Calculations on orthorhombic Ti2RhGa [Cmmm] with DFT (r2SCAN) yield a net magnetic moment μ of 0.00 Bohr magnetons per atom.
Calculations on cubic Cs2NaLuF6 [Fm-3m] with r2SCAN + spin-orbit coupling yield a r2SCAN+SOC band gap of 6.40 eV.
Calculations on orthorhombic CaLaSi3 [Cmcm] with DFT (r2SCAN) yield a La quadrupolar coupling constant C_Q (absolute value) of 12.8 MHz and a highest-frequency La NQR line of 2.60 MHz.
When Ca10O(PO4)6 (voelckerite (apatite group)) is measured, the refractive index is 1.633 (at 589 nm). With r2SCAN shifted to the HSE06 gap, we obtain for Ca10O(PO4)6 [P-6] a refractive index n (λ → ∞) of 1.67, an optical permittivity ε_opt of 2.78, a RI at 589 nm of 1.68, a long-wavelength birefringence of 0.004, a birefringence Δn at 589 nm of 0.007 and a ν_d of 59.
With r2SCAN+rVV10, we obtain for monoclinic TlPbPO4 [P21/m] an n-type DOS effective mass of 0.87 m_0, a CB effective density of states at room temperature of 2e+19 per cm³, an energy separation between the two lowest conduction bands of 0.00 eV, an effective hole mass of 1.8 m_0, a DOS effective mass m*_DOS (holes) of 3.0 m_0 and a N_v at room temperature of 1.3e+20 per cm³.
With r2SCAN+rVV10, we obtain for C9H13F6N2O2PRu [P1] a CBM effective mass of 33.00 m_0.
With DFT (r2SCAN), we obtain for NbMnCo2 [P4/mmm] a minimum manganese–cobalt bond distance d_min of 2.58 angstrom and a minimum niobium–cobalt bond distance d_min of 2.58 angstrom.
With DFT (r2SCAN), we obtain for rhombohedral BaIr6In12 [R-3m] a mean Ba Bader volume of 30.6 Å3, a mean Ir Bader volume of 24.9 Å3 and a mean In Bader volume of 19.8 Å3.
With DFT (r2SCAN), we obtain for Y2Cu4Ga3Al [P-4m2] a mean atomic volume of 16.8 Å³ per atom.
With DFT (r2SCAN), we obtain for hexagonal Er3CuGeS7 [P63] a CBM effective mass of 0.67 m_0.
Calculations on tetragonal CaPtAuGe2 [P4/nmm] with DFT (r2SCAN) yield a free-carrier plasma energy without interband screening of 5.34 eV, a minimum principal-axis bare plasma energy ħω_p,min of 4.51 eV, a lowest bulk plasmon energy of 13.71 eV, a plasmonic quality factor −ε_1/ε_2 at 633 nm of 0.47, a solar absorptance α_s (opaque) of 37 % and a visible light transmittance of a 10 nm film of 35 %.
With r2SCAN+rVV10, we obtain for orthorhombic KPb2AcCl8 [Pmmm] a principal component of the electric field gradient at the actinium site of 5.13 ×10²¹ V/m² and an Ac quadrupolar asymmetry parameter η_Q of 0.44.
With r2SCAN+U, we obtain for monoclinic Bi2ZnCrO6 [Cm] a CBM effective mass of 7.40 m_0.
With r2SCAN+rVV10, we obtain for triclinic Hg6As2Br2Cl [P-1] a Drude plasma energy ħΩ_p of 3.80 eV, a root mean square (RMS) electron velocity on the Fermi surface of 11.8 ×10⁵ m/s, a figure of merit ρ_0λ of 43.6 ×10⁻¹⁶ Ω m², a min. plasma freq. of 0.63 eV, a maximum plasma frequency of 6.40 eV and an electrical resistivity times electron mean free path (ρ·λ) for transport along the best axis of 15.8 ×10⁻¹⁶ Ω m².
With DFT (r2SCAN), we obtain for cubic HfMnRh2 [Fm-3m] an average net Bader charge per Hf atom of 1.72 e, an average net Bader charge per Mn atom of 0.71 e and an average net Bader charge per Rh atom of -1.21 e.
Calculations on orthorhombic Y2PtAuGa4 [Amm2] with DFT (r2SCAN) yield a ΔE_f of -0.88 eV atom⁻¹.
Calculations on rhombohedral Cs3MgMn2Cl9 [R3m] with r2SCAN+U+rVV10 yield a net magnetic moment μ of 0.00 Bohr magnetons per atom.
Calculations on LaY2NpO8 [P2/m] with r2SCAN shifted to the HSE06 gap yield a principal refractive index at 589 nm (axis inclined 14° to c) of 2.65, a n (E ∥ b, λ = 589 nm) of 2.65 and a refractive index n at 18° from [100] (λ = 589 nm) of 3.00.
With DFT (r2SCAN), we obtain for rhombohedral Sc8C3S4F [R-3m] a D(E_F) of 0.30 per eV per atom.
Calculations on monoclinic KNaZrSe3 [C2/c] with r2SCAN+rVV10 yield an n-type DOS effective mass of 2.0 m_0, a CB effective density of states at room temperature of 7e+19 per cm³, an energy separation between the two lowest conduction bands of 0.49 eV, an effective hole mass of 0.80 m_0, a DOS effective mass m*_DOS (holes) of 0.81 m_0 and a N_v at room temperature of 1.8e+19 per cm³.
Calculations on BaGd2Mn2O7 [P42/mnm] with r2SCAN+U yield a number of 5p electrons per barium atom in filled states of 5.9, a centroid of the occupied Ba 5p PDOS (E_F = 0) of -12.11 eV, a number of 5d electrons per gadolinium atom in filled states of 1.2, a centroid of the occupied Gd 5d PDOS (E_F = 0) of -4.30 eV, a number of 4f electrons per gadolinium atom in filled states of 7.1 and a centroid of the occupied Gd 4f PDOS (E_F = 0) of -4.32 eV.
With DFT (r2SCAN), we obtain for monoclinic La2Ni2Al3 [C2/m] an elastic stiffness constant C44 of 61.0 GPa, an elastic stiffness constant C55 of 44.0 GPa, an elastic stiffness constant C66 of 35.3 GPa, an elastic stiffness constant C15 of -8.8 GPa, an elastic stiffness constant C25 of -9.8 GPa and an elastic stiffness constant C35 of 17.0 GPa.
Calculations on monoclinic La6Sb2As3Se [C2/m] with r2SCAN+rVV10 yield an imaginary dielectric function ε_2 (interband only) at 3 eV of 9.0 and an imaginary dielectric function ε_2 (interband only) at 5 eV of 7.7.
With r2SCAN+rVV10, we obtain for monoclinic Sr2PbBiP [P21/m] a minimum lead–phosphorus bond distance d_min of 2.63 angstrom, a minimum strontium–phosphorus bond distance d_min of 2.93 angstrom and a minimum lead–bismuth bond distance d_min of 3.17 angstrom.
With DFT (r2SCAN), we obtain for monoclinic La2NiAg2 [C2/m] a C_abs/V of a small sphere in water (400–700 nm) of 21 μm²/μm³ and a C_abs/V of a small sphere in water (700–1350 nm) of 5.9 μm²/μm³.
With hybrid DFT (HSE06), we obtain for tetragonal RuBiAsO [P4/nmm] a computed fundamental gap including spin–orbit effects of 0.00 eV.
Calculations on trigonal CsNaSeCl6 [P312] with r2SCAN+rVV10 yield a number of 5p electrons per cesium atom in filled states of 6.0, a mean energy of the filled cesium 5p states measured from the valence band edge of -6.12 eV, a number of 4p electrons per selenium atom in filled states of 2.9, a number of 3p electrons per chlorine atom in filled states of 5.5 and a mean energy of the filled chlorine 3p states measured from the valence band edge of -1.20 eV.
With DFT (r2SCAN), we obtain for cubic Sc2PtAg [Fm-3m] a shear modulus of elasticity of 39.3 GPa, a tensile modulus of 106 GPa, a Poisson's ratio ν of 0.35, a ρ_calc of 8.78 g cm⁻³, a K of 121 GPa and an A_U of 0.17.
Calculations on triclinic Hf2ON2 [P1] with DFT (r2SCAN) yield an n-type DOS effective mass of 0.64 m_0, a CB effective density of states at room temperature of 1.3e+19 per cm³, an energy separation between the two lowest conduction bands of 0.64 eV, an effective hole mass of 1.8 m_0, a DOS effective mass m*_DOS (holes) of 2.5 m_0 and a N_v at room temperature of 1e+20 per cm³.
Calculations on monoclinic LiRhCl4 [P2/m] with r2SCAN+rVV10 yield a m*_h,b of 1.7 m_0, a hole effective mass m_h* at 4° from the (001) normal of 3.3 m_0 and a m_h* (4° from a) of 6.5 m_0.
Calculations on monoclinic Ca2InSi [P21/m] with DFT (r2SCAN) yield a ΔE_f of -0.54 eV atom⁻¹.
With DFT (r2SCAN), we obtain for monoclinic LaTaO4 [P2/c] a Ta quadrupolar coupling constant C_Q (absolute value) of 2010 MHz and a highest-frequency Ta NQR line of 428 MHz.